DFT results

Calculations on the reaction SiCl2(g) + Cl* → SiCl3* (insertion in a surface bond) at a surface Si atom on strained Si(001)-2x1:Cl (+1.5% in-plane, negative for compression) (cell cross-section 2.44 nm² parallel to the surface) with r2SCAN+rVV10 yield a Si-Si distance at the transition state (a bond that the reaction forms) of 2.78 Å, a Si-Cl distance at the transition state (a bond that the reaction forms) of 2.50 Å, a Si-Cl distance at the transition state (a bond that the reaction breaks) of 2.22 Å and a lower bound on the transition state's imaginary frequency of 86 cm-1.